Computed values

According to hybrid DFT (HSE06), SrPdSn3 intermetallic (space group I4mm, No. 107) has a ΔEf of -0.63 eV atom⁻¹. At the hybrid DFT (HSE06) level, YScAl2N4 (space group I-4m2) shows a ΔEf of -1.44 eV atom⁻¹. At the PBEsol+D3 level, La2MgSiO6 (space group R-3, No. 148) shows a ΔEf of -3.42 eV atom⁻¹. At the PET-MAD-S 1.6 (machine-learned potential) level, CaPb2Te3 (space group C2/m) shows a ΔEf of -0.97 eV atom⁻¹. At the DFT (r2SCAN) level, Au2CuBi intermetallic (space group P4/mmm, No. 123) shows a ΔEf of 0.08 eV atom⁻¹. At the DFT-LDA level, Pb2AgCu3S4Se2 (space group P1, No. 1) (remark: doubtful: it includes the strain energy of another functional's geometry) shows a ΔEf of -0.20 eV atom⁻¹. According to DFT (r2SCAN), KLi2AcBi2 intermetallic (space group P-3m1, No. 164) has a ΔEf of -0.87 eV atom⁻¹. At the DFT (r2SCAN) level, ordered Hg0.5Cd0.5Te0.5Se0.5 (space group P4/mmm, No. 123) shows a ΔEf of -0.28 eV atom⁻¹. According to TM, Rh3Ni5 intermetallic (space group Cmmm, No. 65) (remark: doubtful: it includes the strain energy of another functional's geometry) has a ΔEf of 0.06 eV atom⁻¹. At the SevenNet-0 (machine-learned potential) level, Ga2PSb (space group P3m1) (P3m1 order with 12% unlike pairs) shows a ΔEf of -0.22 eV atom⁻¹. At the MACE-MPA-0 (machine-learned potential) level, NiAg2Sn3 intermetallic (space group P3m1, No. 156) shows a ΔEf of 0.13 eV atom⁻¹. At the AM05 level, lithium tantalum oxide (LiTaO2) (space group P-6m2, No. 187) (remark: doubtful: it includes the strain energy of another functional's geometry) shows a ΔEf of -1.85 eV atom⁻¹. According to DFT (r2SCAN), Pd2Pt6Zr (space group Imm2) has a ΔEf of -0.54 eV atom⁻¹. According to PET-OMat-S (machine-learned potential), V3Ta2Al (space group P4/mmm) has a ΔEf of -0.06 eV atom⁻¹. At the DFT-LDA level, Al6PAs2Sb3 (space group Cm, No. 8) (remark: doubtful: it includes the strain energy of another functional's geometry) shows a ΔEf of -0.32 eV atom⁻¹. According to SCAN, cesium potassium hafnium selenide (Cs2K2HfSe4) (space group C222, No. 21) has a ΔEf of -1.42 eV atom⁻¹. According to hybrid DFT (HSE06), RuIrNi3Al5 intermetallic (space group P-1, No. 2) (ordered P-1 structure with 67% unlike-atom pairs) (remark: doubtful: it includes the strain energy of another functional's geometry) has a ΔEf of -0.65 eV atom⁻¹. At the DFT (PBEsol) level, IrCu5Al (space group R3m) shows a ΔEf of 0.01 eV atom⁻¹. According to PET-OMat-S (machine-learned potential), mercury tin zinc telluride (Hg3SnZnTe5) (space group R3m, No. 160) has a ΔEf of -0.10 eV atom⁻¹. According to TPSS, Ag2HgSiSeTe3 (space group Cm) (Cm order with 50% unlike pairs) (remark: doubtful: it includes the strain energy of another functional's geometry) has a ΔEf of 0.00 eV atom⁻¹. At the hybrid DFT (HSE06) level, Al2NbW5 (space group Cmmm) shows a ΔEf of 0.13 eV atom⁻¹. At the mBEEF level, CaCdZnSi2 (space group I-4m2) shows a ΔEf of -0.15 eV atom⁻¹. According to PET-OMat-S (machine-learned potential), TaRh intermetallic (space group Pm-3m, No. 221) has a ΔEf of -0.26 eV atom⁻¹. According to PET-OMAD-S (machine-learned potential), ordered Nb0.5Ta0.5S0.25Se1.75 (space group P3m1, No. 156) (remark: doubtful: it includes the strain energy of another functional's geometry) has a ΔEf of -0.87 eV atom⁻¹.